Computed values

Crystal  Symmetry  Case  Functional  Remark  Result
rutile SnO2  P42/mnm  Co on Sn's site, neutral, 1 unpaired electron, 1e20 defects/cm³  HSE06 (partly with r²SCAN force constants) + T-matrix and Boltzmann transport  the same calculation in r2SCAN missed its lab check; leaves out scattering by the defect's spin or reorientation  mean phonon relaxation rate due to defect scattering at 1.5 THz 0.48 ns⁻¹; mean phonon relaxation rate due to defect scattering at 2 THz 1.6 ns⁻¹; mean phonon relaxation rate due to defect scattering at 3 THz 15 ns⁻¹; mean phonon relaxation rate due to defect scattering at 4 THz 48 ns⁻¹; mean phonon relaxation rate due to defect scattering at 6 THz 79 ns⁻¹; mean phonon relaxation rate due to defect scattering at 8 THz 82 ns⁻¹
3C-silicon carbide  -  vanadium-on-C substitution, charge state +1, 2 unpaired electrons, off-site V resembling a vacancy-interstitial pair, free-carrier scattering neglected, defect concentration 1 × 10²⁰ cm⁻³  HSE06 (partly with r²SCAN force constants) + T-matrix and Boltzmann transport  the same calculation in r2SCAN missed its lab check on dopants that give free carriers; the defect's scattering is probably a little low; leaves out scattering by the defect's spin or reorientation  mean phonon relaxation rate due to defect scattering at 2 THz 1.8 ns⁻¹; mean phonon relaxation rate due to defect scattering at 3 THz 87 ns⁻¹; mean phonon relaxation rate due to defect scattering at 4 THz 120 ns⁻¹; mean phonon relaxation rate due to defect scattering at 6 THz 150 ns⁻¹; mean phonon relaxation rate due to defect scattering at 8 THz 230 ns⁻¹; mean phonon relaxation rate due to defect scattering at 12 THz 170 ns⁻¹